First-principles data

the transition state of the gas-phase protolysis TaFI4 + HF → TaF2I3 + HI, singlet path by ωB97X-D3(BJ) -> H-I distance (forming bond) 1.80 Å, H-I Mayer bond order (forming bond) 0.63
interstitial H near the interface of SiO2 on relaxed Si0.25Ge0.75(001), in the Si0.25Ge0.75, 8.6 Å from interface 1, relaxed at charge +1 with bonds to 1 Ge + 1 Si and at charge -1 with bonds to 1 Si by DFT-HSE06 (remark: one site in one model; a metastable level; this method missed its lab check; includes rebonding) -> vertical level above valence band of Si0.25Ge0.75 (charge -1 to 0) -0.21 eV, relaxation energy after the vertical transition (charge -1 to 0) 0.25 eV, mass-weighted displacement ΔQ between the charge states (0/-1) 7.1 amu^½ Å
one Ag atom filling a single Si vacancy 2.1 Å beneath the Sc-terminated (010) facet of ScSi, unit-cell axes c < a < b by rev-vdW-DF2 -> height of Ag above the clean surface's top atoms -2.03 Å, displacement of Ag from the lattice site 0.05 Å, distance from Ag to the nearest Si 2.56 Å, distance from Ag to the nearest Sc 2.80 Å, Bader charge of Ag -1.44 e, largest displacement of a host atom 0.13 Å
the reaction Mo((CH3)3CN)2(N(CH3)2)2* → Mo(CH3C(CH2)(CH3)N)((CH3)3CN)(N(CH3)2)2* + H* on Mo(321) precovered with 16.2 B per nm², 1.67 nm² cell by harmonic transition-state theory on RPBE//rev-vdW-DF2 (remark: an adsorbed state may be short-lived; the barrier may be far too high, as the path may not begin at the reactant's lowest pose; may be too fast, as any rise to the separated fragments isn't counted) -> log10 of the forward rate constant in s⁻¹ (200 °C) 1.9, log10 of the forward rate constant in s⁻¹ (300 °C) 3.8, log10 of the forward rate constant in s⁻¹ (400 °C) 5.2
θ-Al2O3, interstitial Au diffusion, path: the lowest for long-range travel along one line, charge +1 by DFT-r2SCAN (remark: a rival form or path lies close; not checked against measurements) -> migration barrier at a hydrostatic volume change of -1.5% 0.431 eV, migration barrier at a hydrostatic volume change of +1.5% 0.390 eV, migration barrier at -2% biaxial strain in the (001) plane 0.430 eV, migration barrier at +2% biaxial strain in the (001) plane 0.388 eV, migration barrier at -1% strain under uniaxial stress along [100] 0.378 eV, migration barrier at +1% strain under uniaxial stress along [100] 0.446 eV
SiGe:Se (F-43m, N_Se = 3.7×10²⁰ cm⁻³, 1.56% of Ge sites), long-range-ordered alloy, regularly spaced neutral dopants, constrained to the pristine r2SCAN cell, no SO coupling by DFT-r2SCAN (remark: not checked against measurements; its carriers are neither clearly free nor bound) -> energy of the conduction valley at L relative to the band edge (undoped host) 0.421 eV
ZrB2 [P6/mmm], interstitial Os by PBEsol on r2SCAN geometries (remark: not checked against measurements; may not be converged with the cell's size; it pushes an atom of B off its site) -> solution energy (against bulk Os) 9.68 eV
gas-phase dissociation SbCl3(NHMe2) → SbCl3 + HNMe2 by r2SCAN-D4//ωB97X-D3(BJ) (remark: not checked against measurements) -> bond dissociation energy at 0 K 0.63 eV
a shorted capacitor of polar (Pca21) HfO2 (001) between Co-ended CoSi2(001) electrodes, 8 cation planes thick, fluorite-type CoSi2 strained to fit the film, abrupt single-domain model, polarization counted from cubic fluorite by r2SCAN+rVV10 (remark: this method missed its lab check; the electrode is strained by up to 5.6%; includes any change in the interface's bonding) -> change in the electron barrier on polarization switching (pointing away from the electrode minus toward it) -1.65 eV, effective screening length -0.102 Å
a single Zn adatom on Ta(100) by transition-state theory on PBEsol with r2SCAN+rVV10's prefactor (remark: the same calculation in r2SCAN+rVV10 missed its lab check on barriers) -> rate per path of hopping in the easiest direction (25 °C) 30 s⁻¹, rate per path of hopping in the easiest direction (100 °C) 5500 s⁻¹, rate per path of hopping in the easiest direction (250 °C) 2.1e+06 s⁻¹, rate per path of hopping in the easiest direction (400 °C) 5.5e+07 s⁻¹
Bi1 Sb1 Te3 [P2/m], Pt-on-Bi substitution, ordered phase of the alloy by r2SCAN+rVV10 with HSE06 band edges (remark: an unsure finite-size correction; a charge may not be stable; this method missed its lab check on levels) -> zero phonon line (hole capture at charge 0) 0.36 eV
the gas-phase protolysis Ga(CH3)(OH)2 + H2O → Ga(OH)3 + CH4 by r2SCAN-D4//ωB97X-D3(BJ) -> reaction enthalpy at 298 K -61.0 kJ/mol
Hf-site Zn near the a-HfO2/a-InGa3Zn2O8 interface, z = 0.9 Å into a-HfO2 (z = 0 at interface 2), bonding neighbors: 6 O by HISS (remark: one site in one model; a metastable level in HSE06; the same calculation in HSE06 missed its lab check) -> transition level above valence band of amorphous InGa3Zn2O8 (-1/-2) 1.80 eV
bare (001)-oriented monoclinic ZrO2 surface, ordered monolayer of the carboxylic acid C11H5F17O2 (R-COOH → RCOO* + H*, R = 1H,1H,2H,2H-perfluorodecyl, H* on a surface anion), 3.73 molecules per square nanometre, with 1 in the computational cell by optB88-vdW on rev-vdW-DF2 geometries (remark: not checked against measurements; the surface may rebuild to a lower form; includes a rearrangement of the surface) -> reaction energy per molecule (from the uncoated surface and the gas, negative if favourable) -3.49 eV
ZnTe (F-43m) with Na on 3.12% of the Zn sites (5.6×10²⁰ cm⁻³), periodic array of neutral dopants, at the undoped r2SCAN+rVV10 lattice, no spin-orbit coupling by LAK on r2SCAN geometries (remark: not checked against measurements) -> Fermi level below the valence band edge 0.145 eV, Fermi level below the conduction band edge 2.260 eV
cubic In2O3, Ca-on-In substitution, In site with 6 O ligands, mean bond length 2.18 Å, net spin moment 2 μB when the charge is +1 and 1 μB when it is 0 by HISS (remark: the same atoms are lower as another defect; such values missed their lab check) -> vertical emission energy if radiative (electron capture at charge +1) 1.27 eV